Computed values

A neutral oxygen vacancy defect (6-fold site) in monoclinic CrScNa2O4 [P2/m] (32-site supercell) was studied in r²SCAN, where its net spin moment of the cell equals 12 μB and its largest spin moment on one atom equals 2.917 μB.
A bismuth dopant on a tin site in K2NiF4-type dibarium stannate (site fraction 1/5) was studied in r2SCAN+D3(BJ)-ATM, where its net spin moment of the cell equals 1 μB and its largest spin moment on one atom equals 0.216 μB.
A calcium dopant on a vanadium site in cubic spinel V2MgO4 (25% Ca doping) was studied in HSE06 (remark: not the ground state), where its net spin moment of the cell equals 5 μB and its largest spin moment on one atom equals 1.575 μB.
Within r2SCAN+rVV10, a molybdenum dopant on an yttrium site in rhombohedral ScY3O6 [R-3] (site fraction 1/12) is found to have a net spin moment of the cell of 3 μB and a largest spin moment on one atom of 1.966 μB.
A neutral Si vacancy in C40 CrSi2 [P6222] (27-atom cell) was studied in optB88-vdW (remark: doubtful: the moment doesn't fit the electron count, so bands are partly filled on this k-mesh), where its net spin moment of the cell equals 3.178 μB and its largest spin moment on one atom equals 0.620 μB.
A carbon dopant on a selenium site in chalcopyrite copper aluminium diselenide (3.12% C doping) was studied in r²SCAN (remark: doubtful), where its net spin moment of the cell equals 0.308 μB and its largest spin moment on one atom equals 0.137 μB.
Within PBEsol+D3(BJ), a neutral native strontium interstitial in trigonal CuSrNaF6 [P312] (27-site supercell) (remark: doubtful) is found to have a net spin moment of the cell of 1.999 μB and a largest spin moment on one atom of 1.097 μB.
A neutral germanium vacancy defect (4-fold site) in rhombohedral HfGe4SiN8 [R3m] (28-site supercell) was studied in PBEsol (remark: doubtful: the run may have ended in a false, metastable or unconverged electronic or spin state), where its net spin moment of the cell equals 0.457 μB and its largest spin moment on one atom equals 0.237 μB.
Within r²SCAN, a bromine dopant on a fluorine site in trigonal CuSrLiF6 [P312] (site fraction 1/18) is found to have a net spin moment of the cell of 6 μB and a largest spin moment on one atom of 1.234 μB.
Within PBEsol, a neutral Cu interstitial in CaCoS2O8 [C2/m] (36-atom cell) is found to have a net spin moment of the cell of 8 μB and a largest spin moment on one atom of 2.338 μB.
A neutral S vacancy (next to 2 Sr and 3 Y) in SrYCuS3 [P21/m] (36-atom cell) was studied in r2SCAN+D3(BJ)-ATM, where its net spin moment of the cell equals 0.000 μB and its largest spin moment on one atom equals 0.000 μB.
An aluminum dopant on a rhodium site in tetragonal Rh2MnS4 [I41/amd] (site fraction 1/8) was studied in LDA, where its net spin moment of the cell equals 0.000 μB and its largest spin moment on one atom equals 3.986 μB.